Relaxed structures from a DFT study of O on Ge's site at the coherent twin boundary on (111) in Ge (Fd-3m)

They can include metastable forms and reference structures, such as a clean host or a free molecule. Learned potentials proposed many of the starting structures, and made any amorphous part.

A guest at one site (Ge239O), relaxed in r2SCAN:
240
Lattice="12.042 -6.9525 0 0 13.9049 0 0 0 32.7976" pbc="T T T"
Ge 6.048 -3.465 -0.003
Ge 10.09 -3.477 0.041
Ge 4.034 0.017 0.011
Ge 8.055 0.008 0.002
Ge 2.032 3.485 0.011
Ge 0.023 6.97 -0.003
Ge 4.035 6.971 0.002
Ge 2.034 10.476 0.041
Ge 0.015 0.008 2.446
Ge 10.064 3.487 2.445
Ge 8.051 6.972 2.445
Ge 6.052 -3.458 2.453
Ge 10.114 -3.486 2.527
Ge 8.051 0.004 2.46
Ge 4.041 0.063 2.471
Ge 2.075 3.469 2.471
Ge 6.059 3.498 2.45
Ge 0.031 6.97 2.453
Ge 4.029 6.97 2.46
Ge 2.038 10.502 2.527
Ge 8.064 -4.619 3.27
Ge 6.032 -1.144 3.27
Ge 10.072 -1.149 3.278
Ge 8.062 2.329 3.263
Ge 4.086 2.359 3.341
Ge 2.026 5.796 3.27
Ge 6.048 5.817 3.263
Ge 10.05 5.802 3.265
Ge 0.032 9.293 3.27
Ge 4.041 9.297 3.278
Ge 2.026 -1.042 3.363
Ge 0.111 2.275 3.363
Ge 8.049 -4.614 5.718
Ge 10.097 -1.213 5.727
Ge 6.042 -1.112 5.721
Ge 8.048 2.302 5.711
Ge 2.058 5.789 5.721
Ge 6.018 5.818 5.711
Ge 10.013 5.781 5.719
Ge 0.028 9.277 5.718
Ge 3.998 9.351 5.727
Ge 3.831 2.212 5.784
Ge 1.905 -0.942 5.883
Ge 0.137 2.12 5.884
Ge 8.04 -2.304 6.541
Ge 10.07 1.135 6.539
Ge 5.988 1.217 6.482
Ge 4.048 4.577 6.482
Ge 8.013 4.626 6.533
Ge 2.025 8.115 6.541
Ge 6.018 8.153 6.539
Ge 3.99 -2.193 6.567
Ge 0.096 4.552 6.567
Ge 12.01 4.643 6.564
Ge 10.026 8.079 6.564
O 1.295 0.748 6.882
Ge 1.847 1.067 8.77
Ge 8.006 -2.331 9.015
Ge 12.031 -2.313 9.026
Ge 6.003 1.148 8.952
Ge 10.006 1.14 9.009
Ge 3.995 4.624 8.952
Ge 8.005 4.622 9.009
Ge 11.988 4.593 9.026
Ge 1.984 8.099 9.015
Ge 5.991 8.095 9.009
Ge 9.972 8.086 9.026
Ge 4.012 11.576 9.026
Ge 3.923 2.265 9.659
Ge 11.987 -4.65 9.776
Ge 6.008 -1.151 9.832
Ge 10.009 -1.171 9.834
Ge 7.993 2.303 9.819
Ge 12.008 2.281 9.842
Ge 2.007 5.778 9.832
Ge 5.991 5.771 9.819
Ge 3.991 9.253 9.834
Ge 7.98 9.258 9.842
Ge 1.966 12.706 9.776
Ge 10.001 5.774 9.852
Ge 12.04 -4.66 12.25
Ge 3.951 2.281 12.17
Ge 1.985 12.757 12.25
Ge 6.008 -1.163 12.283
Ge 10.02 -1.169 12.285
Ge 8.005 2.304 12.272
Ge 12.021 2.304 12.291
Ge 1.997 5.785 12.283
Ge 5.998 5.781 12.272
Ge 10.011 5.779 12.299
Ge 3.998 9.262 12.285
Ge 8.005 9.258 12.291
Ge 5.97 3.446 13.042
Ge 10.026 -3.494 13.08
Ge 3.992 -0.004 13.076
Ge 8.013 -0.008 13.104
Ge 12.029 -0.014 13.104
Ge 1.993 3.459 13.076
Ge 10.01 3.46 13.105
Ge 3.999 6.944 13.104
Ge 8.002 6.938 13.105
Ge 12.022 6.941 13.097
Ge 1.987 10.43 13.08
Ge 6.002 10.425 13.104
Ge 10.031 -3.489 15.545
Ge 3.998 -0.002 15.542
Ge 1.998 3.463 15.542
Ge 5.99 3.458 15.518
Ge 1.994 10.431 15.545
Ge 8.018 -0.006 15.56
Ge 12.032 -0.009 15.56
Ge 10.019 3.466 15.561
Ge 4.004 6.946 15.56
Ge 8.011 6.944 15.561
Ge 12.031 6.946 15.557
Ge 6.009 10.424 15.56
Ge 8.022 -2.327 16.371
Ge 12.034 -2.329 16.37
Ge 10.024 1.15 16.382
Ge 1.996 1.152 16.376
Ge 6.005 1.152 16.369
Ge 4 4.625 16.369
Ge 8.001 4.619 16.36
Ge 12.028 4.628 16.375
Ge 1.996 8.11 16.371
Ge 6.008 8.106 16.382
Ge 10.022 8.102 16.375
Ge 4 11.586 16.371
Ge 8.027 -2.322 18.832
Ge 12.039 -2.323 18.831
Ge 2.002 1.156 18.835
Ge 6.013 1.157 18.83
Ge 10.03 1.155 18.839
Ge 4.009 4.629 18.83
Ge 8.014 4.627 18.824
Ge 12.037 4.632 18.835
Ge 2.002 8.112 18.832
Ge 6.015 8.109 18.839
Ge 10.03 8.108 18.835
Ge 4.008 11.587 18.831
Ge 6.017 -1.162 19.65
Ge 2.003 5.791 19.65
Ge 10.025 5.787 19.647
Ge 12.038 -4.639 19.656
Ge 10.032 -1.164 19.655
Ge 4.008 2.314 19.657
Ge 8.021 2.313 19.654
Ge 12.037 2.315 19.656
Ge 6.014 5.79 19.654
Ge 4.009 9.27 19.655
Ge 8.023 9.267 19.656
Ge 2.002 12.744 19.656
Ge 8.031 -4.634 22.113
Ge 2.011 -1.157 22.113
Ge 6.025 -1.158 22.108
Ge 10.039 -1.159 22.112
Ge 0.004 2.32 22.113
Ge 4.017 2.319 22.114
Ge 8.03 2.318 22.112
Ge 2.01 5.796 22.108
Ge 6.023 5.794 22.112
Ge 10.035 5.794 22.107
Ge 0.003 9.271 22.113
Ge 4.016 9.273 22.112
Ge 6.024 -3.474 22.937
Ge 10.038 -3.475 22.937
Ge 0.002 0.001 22.933
Ge 4.019 0.001 22.938
Ge 8.031 0 22.936
Ge 2.01 3.48 22.938
Ge 6.024 3.477 22.937
Ge 10.037 3.477 22.936
Ge 0.004 6.953 22.937
Ge 4.016 6.955 22.936
Ge 8.03 6.953 22.936
Ge 2.009 10.43 22.937
Ge 6.031 -3.47 25.418
Ge 10.045 -3.471 25.417
Ge 0.011 0.006 25.413
Ge 4.028 0.004 25.421
Ge 8.039 0.004 25.417
Ge 2.018 3.486 25.421
Ge 6.031 3.482 25.417
Ge 10.045 3.482 25.417
Ge 0.01 6.957 25.418
Ge 4.023 6.959 25.417
Ge 8.038 6.957 25.417
Ge 2.017 10.434 25.417
Ge 8.04 -4.628 26.241
Ge 2.02 -1.152 26.239
Ge 6.037 -1.154 26.25
Ge 10.047 -1.153 26.242
Ge 0.013 2.325 26.239
Ge 4.026 2.324 26.243
Ge 8.039 2.323 26.24
Ge 2.019 5.805 26.25
Ge 6.032 5.8 26.24
Ge 10.049 5.802 26.24
Ge 0.012 9.276 26.241
Ge 4.025 9.277 26.242
Ge 8.045 -4.626 28.698
Ge 6.045 -1.153 28.711
Ge 10.054 -1.151 28.7
Ge 2.026 -1.149 28.696
Ge 0.018 2.328 28.696
Ge 4.031 2.327 28.7
Ge 8.044 2.326 28.697
Ge 2.024 5.811 28.711
Ge 6.036 5.803 28.697
Ge 10.055 5.805 28.696
Ge 0.016 9.28 28.698
Ge 4.03 9.282 28.7
Ge 10.055 -5.781 29.516
Ge 4.032 -2.306 29.523
Ge 8.057 -2.314 29.534
Ge 2.025 1.169 29.516
Ge 6.039 1.168 29.524
Ge 10.052 1.168 29.515
Ge 0.019 4.645 29.523
Ge 4.031 4.646 29.524
Ge 8.049 4.647 29.51
Ge 2.025 8.134 29.534
Ge 6.038 8.121 29.515
Ge 0.022 11.598 29.516
Ge 10.06 -5.779 31.976
Ge 4.04 -2.297 31.984
Ge 8.07 -2.317 32.003
Ge 2.031 1.173 31.975
Ge 6.043 1.171 31.984
Ge 10.056 1.17 31.973
Ge 0.031 4.647 31.984
Ge 4.036 4.647 31.984
Ge 8.053 4.649 31.966
Ge 2.029 8.147 32.003
Ge 6.041 8.124 31.973
Ge 0.026 11.602 31.976
Ge 0.024 0.014 32.787
Ge 6.052 3.494 32.794
Ge 10.06 3.49 32.787
Ge 8.053 6.967 32.786

A guest at one site (Ge239O), relaxed in r2SCAN:
240
Lattice="12.042 -6.9525 0 0 13.9049 0 0 0 32.7976" pbc="T T T"
Ge 0.014 0.043 0.014
Ge 4.007 0.043 0.014
Ge 2.011 10.507 0.063
Ge 6.026 -3.428 2.45
Ge 10.039 -3.412 2.443
Ge 8.017 0.05 2.446
Ge 2.01 3.532 2.396
Ge 6.022 3.542 2.444
Ge 0.01 7.01 2.442
Ge 4.01 7.011 2.443
Ge 8.044 7.001 2.446
Ge 0.014 0.075 2.478
Ge 4.006 0.076 2.478
Ge 10.037 3.524 2.451
Ge 2.011 10.565 2.557
Ge 8.044 -4.585 3.261
Ge 6.012 -1.113 3.269
Ge 10.037 -1.097 3.254
Ge 0.017 2.398 3.269
Ge 4.005 2.398 3.271
Ge 8.019 2.369 3.263
Ge 2.011 5.839 3.253
Ge 10.051 5.84 3.27
Ge 6.025 5.856 3.256
Ge 0.006 9.327 3.274
Ge 4.017 9.328 3.275
Ge 2.011 -0.993 3.458
Ge 8.107 -4.601 5.711
Ge 6.017 -1.108 5.722
Ge 10.037 -1.133 5.701
Ge 12.023 2.34 5.722
Ge 0.301 2.368 5.706
Ge 3.719 2.366 5.708
Ge 7.955 2.351 5.713
Ge 6.028 5.823 5.703
Ge 10.047 5.844 5.723
Ge 2.013 5.872 5.708
Ge 4.047 9.298 5.723
Ge 2.01 -1.106 6.023
Ge 10.206 -5.729 6.501
Ge 8.035 -2.284 6.536
Ge 5.857 1.223 6.501
Ge 9.992 1.175 6.538
Ge 0.026 4.673 6.505
Ge 3.997 4.671 6.505
Ge 8.027 4.669 6.535
Ge 6.071 8.134 6.54
Ge 2.011 8.162 6.543
Ge 4.064 -2.32 6.593
Ge 11.999 4.628 6.59
O 2.005 0.378 7.105
Ge 2.009 0.878 8.873
Ge 8.031 -2.347 9.01
Ge 6.021 1.127 8.97
Ge 10.029 1.108 9.008
Ge 0.017 4.597 8.974
Ge 4.003 4.597 8.974
Ge 8.031 4.605 9.009
Ge 2.01 8.079 9.017
Ge 6.034 8.061 9.009
Ge 10.041 8.08 8.97
Ge 12.009 4.562 9.054
Ge 4.053 11.515 9.056
Ge 0.051 2.237 9.711
Ge 3.968 2.236 9.71
Ge 6.034 -1.179 9.842
Ge 10.047 -1.211 9.824
Ge 8.026 2.28 9.814
Ge 12.029 2.25 9.849
Ge 6.014 5.741 9.824
Ge 2.01 5.754 9.824
Ge 10.027 5.773 9.841
Ge 4.032 9.203 9.85
Ge 8.035 9.233 9.815
Ge 2.009 12.587 9.902
Ge 0.04 2.261 12.202
Ge 3.98 2.261 12.201
Ge 6.031 -1.186 12.291
Ge 10.044 -1.201 12.278
Ge 8.025 2.28 12.27
Ge 12.038 2.272 12.299
Ge 2.011 5.759 12.279
Ge 6.019 5.751 12.278
Ge 10.032 5.767 12.291
Ge 4.025 9.224 12.3
Ge 8.038 9.233 12.271
Ge 2.01 12.682 12.335
Ge 10.065 -3.531 13.061
Ge 4.016 -0.032 13.097
Ge 8.04 -0.034 13.102
Ge 2.01 3.435 13.078
Ge 5.996 3.421 13.06
Ge 10.029 3.444 13.097
Ge 0.002 6.909 13.109
Ge 4.017 6.909 13.109
Ge 8.022 6.919 13.102
Ge 2.01 10.366 13.128
Ge 6.033 10.397 13.098
Ge 0.003 13.873 13.097
Ge 10.052 -3.513 15.531
Ge 2.01 3.445 15.543
Ge 6.011 3.44 15.53
Ge 4.018 -0.022 15.556
Ge 8.036 -0.025 15.558
Ge 10.034 3.45 15.555
Ge 0.003 6.921 15.565
Ge 4.017 6.921 15.565
Ge 8.027 6.927 15.558
Ge 2.01 10.39 15.577
Ge 6.029 10.403 15.556
Ge 0.003 13.883 15.556
Ge 8.043 -2.347 16.362
Ge 2.01 1.135 16.377
Ge 6.025 1.133 16.375
Ge 10.04 1.135 16.38
Ge 0.005 4.603 16.372
Ge 4.015 4.603 16.372
Ge 8.018 4.605 16.362
Ge 2.01 8.076 16.391
Ge 6.022 8.088 16.38
Ge 10.036 8.085 16.376
Ge 0 11.563 16.374
Ge 4.019 11.563 16.374
Ge 8.038 -2.334 18.825
Ge 2.01 1.145 18.835
Ge 6.025 1.145 18.835
Ge 10.039 1.146 18.837
Ge 0.004 4.617 18.833
Ge 4.017 4.617 18.833
Ge 8.024 4.618 18.825
Ge 2.01 8.093 18.845
Ge 6.024 8.098 18.837
Ge 10.037 8.098 18.835
Ge 0.002 11.574 18.833
Ge 4.019 11.574 18.833
Ge 6.028 -1.174 19.648
Ge 10.033 5.779 19.648
Ge 10.04 -1.172 19.652
Ge 0.002 2.303 19.656
Ge 4.017 2.303 19.656
Ge 8.03 2.305 19.654
Ge 2.01 5.775 19.656
Ge 6.021 5.78 19.652
Ge 0.002 9.258 19.656
Ge 4.017 9.258 19.656
Ge 8.031 9.258 19.654
Ge 2.009 12.733 19.652
Ge 8.032 -4.635 22.11
Ge 2.011 -1.16 22.109
Ge 6.026 -1.161 22.106
Ge 10.039 -1.159 22.11
Ge 0.004 2.317 22.113
Ge 4.017 2.317 22.112
Ge 8.031 2.318 22.11
Ge 2.011 5.791 22.112
Ge 6.024 5.793 22.11
Ge 10.037 5.792 22.106
Ge 0.003 9.271 22.111
Ge 4.018 9.271 22.111
Ge 6.025 -3.475 22.935
Ge 10.038 -3.475 22.933
Ge 0.002 -0.001 22.931
Ge 4.018 -0.001 22.931
Ge 8.03 0.001 22.931
Ge 2.01 3.477 22.939
Ge 6.024 3.477 22.933
Ge 10.037 3.477 22.935
Ge 0.003 6.954 22.933
Ge 4.017 6.954 22.933
Ge 8.032 6.953 22.932
Ge 2.01 10.43 22.934
Ge 6.024 -3.462 25.416
Ge 10.038 -3.461 25.412
Ge 0.003 0.013 25.412
Ge 4.016 0.014 25.412
Ge 8.028 0.014 25.411
Ge 2.01 3.495 25.42
Ge 6.023 3.491 25.413
Ge 10.037 3.491 25.416
Ge 0.002 6.969 25.413
Ge 4.018 6.969 25.413
Ge 8.034 6.967 25.412
Ge 2.01 10.443 25.413
Ge 8.034 -4.619 26.237
Ge 2.011 -1.143 26.236
Ge 6.023 -1.142 26.239
Ge 10.037 -1.14 26.232
Ge 0.004 2.334 26.236
Ge 4.018 2.334 26.236
Ge 8.03 2.333 26.237
Ge 2.011 5.818 26.243
Ge 6.027 5.812 26.232
Ge 10.041 5.81 26.239
Ge 0.004 9.288 26.239
Ge 4.017 9.288 26.239
Ge 8.034 -4.608 28.694
Ge 2.01 -1.132 28.693
Ge 6.02 -1.131 28.697
Ge 10.034 -1.128 28.686
Ge 0.004 2.346 28.691
Ge 4.015 2.346 28.692
Ge 8.027 2.344 28.693
Ge 2.01 5.836 28.702
Ge 6.027 5.824 28.686
Ge 10.042 5.821 28.697
Ge 0.002 9.301 28.697
Ge 4.017 9.301 28.697
Ge 10.043 -5.765 29.517
Ge 4.014 -2.287 29.522
Ge 8.031 -2.287 29.509
Ge 2.01 1.186 29.51
Ge 6.019 1.188 29.516
Ge 10.036 1.189 29.51
Ge 0 4.67 29.5
Ge 4.021 4.67 29.501
Ge 8.032 4.664 29.509
Ge 6.026 8.142 29.51
Ge 2.01 8.158 29.534
Ge 0.007 11.617 29.522
Ge 10.047 -5.755 31.978
Ge 4.013 -2.272 31.986
Ge 8.03 -2.277 31.968
Ge 2.01 1.201 31.967
Ge 6.014 1.198 31.977
Ge 10.035 1.2 31.967
Ge 0 4.684 31.953
Ge 4.02 4.685 31.954
Ge 8.032 4.675 31.968
Ge 2.01 8.182 32.004
Ge 6.027 8.153 31.968
Ge 0.007 11.633 31.986
Ge 6.026 -3.435 32.789
Ge 10.043 -3.432 32.783
Ge 8.027 0.042 32.787
Ge 2.011 3.53 32.753
Ge 6.02 3.521 32.783
Ge 10.037 3.518 32.79
Ge 0.003 7.001 32.785
Ge 4.018 7.001 32.786
Ge 8.035 6.994 32.787

A guest at one site (Ge239O), relaxed in r2SCAN:
240
Lattice="12.042 -6.9525 0 0 13.9049 0 0 0 32.7976" pbc="T T T"
Ge 12.023 -6.936 0.013
Ge 12.022 0.018 0.003
Ge 1.983 3.484 0.011
Ge 5.968 3.474 0.042
Ge 10.009 3.487 -0.001
Ge 3.991 6.969 -0.002
Ge 8.001 6.96 0.003
Ge 1.982 10.475 0.043
Ge 3.999 0.009 2.447
Ge 8.003 0.019 2.446
Ge 5.992 10.439 2.445
Ge 12.014 -6.89 2.474
Ge 9.996 -3.455 2.45
Ge 12.026 0.017 2.461
Ge 1.938 3.468 2.471
Ge 5.942 3.466 2.527
Ge 10.005 3.495 2.454
Ge 3.982 6.969 2.454
Ge 8.004 6.956 2.461
Ge 1.977 10.503 2.529
Ge 11.971 -4.593 3.343
Ge 6.006 -1.151 3.267
Ge 10.009 -1.136 3.263
Ge 7.993 2.333 3.272
Ge 12.018 2.344 3.279
Ge 1.988 5.795 3.27
Ge 5.984 5.802 3.28
Ge 10.024 5.808 3.271
Ge 3.984 9.292 3.271
Ge 7.995 9.281 3.264
Ge 1.99 -1.041 3.365
Ge 3.905 2.276 3.363
Ge 6.043 -1.172 5.721
Ge 10.04 -1.137 5.711
Ge 8.008 2.336 5.72
Ge 5.959 5.735 5.728
Ge 1.956 5.789 5.721
Ge 10.014 5.839 5.722
Ge 0.02 9.347 5.728
Ge 3.991 9.276 5.719
Ge 8.009 9.251 5.712
Ge 0.187 2.214 5.785
Ge 2.111 -0.948 5.887
Ge 3.873 2.12 5.883
Ge 10.071 -5.737 6.483
Ge 12.009 -2.373 6.483
Ge 8.043 -2.328 6.532
Ge 10.038 1.196 6.539
Ge 8.015 4.646 6.542
Ge 1.994 8.115 6.542
Ge 5.989 8.086 6.54
Ge 4.049 -2.313 6.566
Ge 6.028 1.128 6.564
Ge 3.917 4.55 6.567
Ge 0.023 11.71 6.568
O 2.714 0.736 6.883
Ge 2.165 1.062 8.77
Ge 8.05 -2.331 9.009
Ge 6.083 1.133 9.026
Ge 10.065 1.142 9.009
Ge 0.018 4.623 8.953
Ge 4.023 4.639 9.027
Ge 8.049 4.62 9.016
Ge 2.029 8.098 9.016
Ge 6.05 8.092 9.01
Ge 10.052 8.099 8.953
Ge 4.067 11.543 9.028
Ge 0 11.575 9.028
Ge 0.088 2.263 9.659
Ge 8.06 -4.65 9.82
Ge 10.062 -1.182 9.82
Ge 4.066 2.301 9.775
Ge 8.074 2.304 9.843
Ge 2.004 5.777 9.833
Ge 6.044 5.78 9.835
Ge 10.045 5.8 9.833
Ge 4.046 9.232 9.844
Ge 0.021 9.252 9.834
Ge 2.045 12.704 9.779
Ge 6.052 -1.179 9.853
Ge 0.063 2.279 12.171
Ge 4.015 2.29 12.249
Ge 2.029 -1.15 12.252
Ge 6.046 -1.174 12.3
Ge 10.058 -1.174 12.273
Ge 8.051 2.304 12.291
Ge 2.017 5.783 12.284
Ge 6.035 5.782 12.287
Ge 10.048 5.788 12.284
Ge 0.016 9.26 12.286
Ge 4.036 9.254 12.292
Ge 8.051 9.255 12.273
Ge 10.085 -3.508 13.043
Ge 0.02 -0.005 13.077
Ge 4.033 -0.013 13.098
Ge 8.053 -0.016 13.106
Ge 2.02 3.457 13.077
Ge 6.028 3.456 13.08
Ge 10.052 3.471 13.105
Ge 0.013 6.941 13.105
Ge 4.025 6.937 13.106
Ge 8.041 6.942 13.105
Ge 2.026 10.428 13.082
Ge 6.045 10.412 13.106
Ge 10.066 -3.496 15.519
Ge 0.016 -0.004 15.543
Ge 2.016 3.461 15.543
Ge 6.025 3.461 15.545
Ge 2.02 10.429 15.546
Ge 4.024 -0.008 15.558
Ge 8.045 -0.011 15.561
Ge 10.047 3.47 15.561
Ge 0.01 6.945 15.561
Ge 4.024 6.942 15.562
Ge 8.038 6.945 15.561
Ge 6.037 10.417 15.562
Ge 10.049 -5.802 16.37
Ge 4.027 -2.326 16.376
Ge 8.054 -2.335 16.361
Ge 6.032 1.148 16.376
Ge 2.017 1.15 16.376
Ge 10.046 1.152 16.382
Ge 0.012 4.623 16.37
Ge 4.02 4.622 16.371
Ge 8.033 4.624 16.371
Ge 2.016 8.108 16.372
Ge 6.03 8.101 16.383
Ge 0.012 11.584 16.372
Ge 10.042 -5.798 18.832
Ge 8.041 -2.327 18.825
Ge 2.011 1.154 18.836
Ge 6.026 1.154 18.836
Ge 10.04 1.155 18.84
Ge 0.005 4.627 18.831
Ge 4.017 4.627 18.832
Ge 8.029 4.628 18.833
Ge 2.011 8.11 18.833
Ge 6.025 8.106 18.84
Ge 0.006 11.586 18.833
Ge 4.019 11.583 18.836
Ge 6.029 -1.167 19.648
Ge 10.04 -1.165 19.655
Ge 0.004 2.312 19.658
Ge 4.016 2.312 19.657
Ge 8.031 2.313 19.657
Ge 2.009 5.79 19.65
Ge 6.022 5.787 19.656
Ge 10.037 5.789 19.65
Ge 0.003 9.268 19.656
Ge 4.017 9.266 19.657
Ge 8.033 9.264 19.655
Ge 2.01 12.742 19.657
Ge 12.04 -4.635 22.115
Ge 6.021 -1.16 22.108
Ge 10.034 -1.16 22.113
Ge 4.011 2.318 22.114
Ge 8.026 2.317 22.114
Ge 12.04 2.319 22.113
Ge 2.004 5.794 22.109
Ge 6.018 5.792 22.113
Ge 10.032 5.793 22.109
Ge 4.012 9.27 22.114
Ge 8.027 9.269 22.113
Ge 2.004 12.746 22.114
Ge 10.031 -3.477 22.938
Ge 4.011 -0.001 22.933
Ge 8.025 -0.001 22.936
Ge 12.039 0.001 22.937
Ge 2.002 3.478 22.939
Ge 6.017 3.475 22.938
Ge 10.031 3.477 22.937
Ge 4.009 6.952 22.937
Ge 8.024 6.951 22.937
Ge 12.036 6.952 22.939
Ge 2.003 10.429 22.938
Ge 6.018 10.428 22.937
Ge 10.024 -3.472 25.418
Ge 4.001 0.005 25.414
Ge 8.017 0.004 25.418
Ge 12.032 0.005 25.418
Ge 1.995 3.484 25.422
Ge 6.009 3.48 25.418
Ge 10.024 3.481 25.419
Ge 4.002 6.956 25.419
Ge 8.016 6.955 25.418
Ge 12.027 6.956 25.422
Ge 1.996 10.433 25.418
Ge 6.01 10.433 25.418
Ge 12.03 -4.629 26.244
Ge 1.995 -1.153 26.24
Ge 6.008 -1.152 26.24
Ge 10.025 -1.153 26.241
Ge 4.002 2.324 26.24
Ge 8.017 2.323 26.241
Ge 12.032 2.324 26.243
Ge 6.01 5.798 26.243
Ge 4.003 9.275 26.242
Ge 8.017 9.274 26.242
Ge 1.996 5.804 26.251
Ge 10.02 5.797 26.251
Ge 12.023 -4.626 28.702
Ge 10.018 -1.151 28.698
Ge 5.999 -1.148 28.697
Ge 3.994 2.327 28.697
Ge 8.009 2.325 28.699
Ge 12.024 2.329 28.701
Ge 1.988 5.81 28.712
Ge 6.001 5.8 28.701
Ge 10.01 5.798 28.712
Ge 3.996 9.279 28.699
Ge 8.011 9.277 28.698
Ge 1.986 12.755 28.697
Ge 8.007 -2.306 29.511
Ge 12.025 -2.307 29.524
Ge 1.988 1.168 29.517
Ge 6.001 1.171 29.516
Ge 10.018 1.168 29.516
Ge 3.995 4.644 29.524
Ge 7.999 4.637 29.535
Ge 12.024 4.645 29.524
Ge 1.989 8.134 29.535
Ge 6.004 8.12 29.517
Ge 10.017 8.119 29.525
Ge 3.992 11.597 29.517
Ge 8.002 -2.304 31.967
Ge 12.019 -2.306 31.985
Ge 1.981 1.172 31.976
Ge 5.995 1.173 31.976
Ge 10.013 1.171 31.974
Ge 3.983 4.646 31.985
Ge 7.985 4.635 32.003
Ge 12.016 4.655 31.986
Ge 1.984 8.147 32.004
Ge 5.999 8.122 31.974
Ge 10.012 8.122 31.986
Ge 3.988 11.601 31.976
Ge 5.996 -3.463 32.787
Ge 10.005 -3.46 32.794
Ge 3.99 0.013 32.788
Ge 8.004 0.014 32.788
